Computed values

formula  system  theory  In-P WBO (bond to leaving group)  IAO partial charge of the central In [e]  partial charge on the leaving phosphorus from intrinsic atomic orbital analysis [e]
the second transition state in the aqueous cleavage of the In-P bond of In(OH)2(H2O)-PH2 (a cluster model of InP) by HBr  3 further explicit waters, etchant at 1 mol/L, its parts already together, a path on which the metal first binds the new group; at this point: 3 H transfers  ωB97M-V/SMD//B3LYP-D4  0.72  1.24  -0.02
the third transition state in the aqueous oxidation of the In-P bond of In(OH)2(H2O)-PH2 (a cluster model of InP) by HO2⁻  3 further explicit waters, etchant at 1 mol/L, multistep oxidation; at this point: In-P breaks and H transfer  ωB97M-V/SMD//B3LYP-D4  0.41  1.41  0.69